First-principles data

formula, symmetry, method, remark, NbW2S6–NbMo2S6 mixing energy (Cm endmembers as reference) [meV/atom]
triclinic WMoNbS6, "P1, triclinic", MACE-MPA-0 (machine-learned potential), doubtful: it includes the strain energy of another functional's geometry, 1.741